Simulation summary

Cu (Fm-3m), open step along [11-2] on the (111) surface, unreconstructed, one layer high, from the vicinal (465) surface with terraces 12.6 Å wide by LDA on rescaled PBEsol geometries (remark: such dipoles came out smaller than the few measured ones) → step dipole moment per period (positive if it lowers the work function) 0.263 D
RuAl (Pm-3m), step (edge ∥ [011]) on the (100) surface (Al termination), unreconstructed, one layer high, from the vicinal (5 -1 1) surface with terraces 10.5 Å wide, third lowest-energy edge termination in PBEsol at midway chemical potentials, whose least coordinated atom is Al with 7 neighbours, with 1 fewer Al atom per period than the crystal and its terraces would have by r2SCAN+rVV10 on rescaled PBEsol geometries (remark: run without spin, though a magnetic state lies lower; such dipoles came out smaller than the few measured ones) → step dipole moment per period (positive if it lowers the work function) -0.943 D
MoSi$_2$, step edge parallel to [1-11] between (110) terraces, C11b structure, unreconstructed, one layer high, from the vicinal (4 3 -1) surface with terraces 13.7 Å wide, third lowest-energy edge termination in PBEsol at midway chemical potentials, whose least coordinated atom is Mo with 5 neighbours, with 1 fewer Si atom per period than the crystal and its terraces would have by PBEsol (remark: such dipoles came out smaller than the few measured ones) → step dipole moment per period (positive if it lowers the work function) 0.460 D
TiN (Fm-3m), B step (close-packed, with a triangular microfacet) on the N-ended (111) surface, unreconstructed, one layer high, from the vicinal (332) surface with terraces 13.8 Å wide, lowest-energy edge termination in PBEsol at midway chemical potentials, whose least coordinated atom is N with 3 neighbours, with 0.67 fewer N atoms per period than the crystal and its terraces would have by LDA on rescaled PBEsol geometries (remark: such dipoles came out smaller than the few measured ones) → step dipole moment per period (positive if it lowers the work function) 1.546 D
CoSi$_2$, non-close-packed step running along [11-2] on the (111) surface, CaF₂ structure, non-reconstructed, from vicinal (375) with monolayer steps separated by 9.4 Å terraces, complete Si–Co–Si sandwich on top, step-edge termination with the third lowest PBEsol energy midway between the Si-rich and Co-rich limits, fewest neighbors on Co (4), 1 fewer Si per edge repeat than bulk and terraces account for by RPBE on rescaled PBEsol geometries (remark: such dipoles came out smaller than the few measured ones) → step dipole moment per period (positive if it lowers the work function) 0.802 D
NiAl (Pm-3m), step along [001] on the (110) surface, unreconstructed, one layer high, from the vicinal (210) surface with terraces 6.1 Å wide, lowest-energy edge termination in PBEsol at midway chemical potentials, whose least coordinated atom is Al with 8 neighbours, with 0.5 more Al atoms per period than the crystal and its terraces would have by PBEsol (remark: such dipoles came out smaller than the few measured ones) → step dipole moment per period (positive if it lowers the work function) 0.222 D